DFT results

| Formula | Symmetry | Case | Method | Vertical distance of hydrogen above the slab's uppermost atom [Å] | Shortest H(ads)–Ta interatomic distance [Å] |
|---|---|---|---|---|---|
| TaN | P-6m2 | free-standing 1.3 nm thick (0001) film, 9 atomic layers, both faces Ta-terminated, with 6.7 H atoms/nm² adsorbed in an ordered layer on the top face | DFT-r2SCAN | 1.00 | 1.98 |